First-principles data

hafnon (HfSiO$_4$), Y-Y pair (Y$_{Hf}$–Y$_{Hf}$), most stable configuration of each charge state
functional: DD-r2SCAN
remark: the supercell may bias an open shell's anisotropy; not checked against measurements
slope of defect formation energy vs. (001) biaxial tensile strain, charge state -1, Fermi level at VBM: -400 meV/%
dE_f/dε for uniaxial stress ∥ [100] (ε > 0 in tension, q = -1, E$_F$ = E$_{VBM}$, min. over orientations): -212 meV/%
max ∂E$_{form}$/∂ε for [100] uniaxial stress, tension positive, maximum taken over orientations, charge state q = -1, ε$_F$ = VBM: -167 meV/%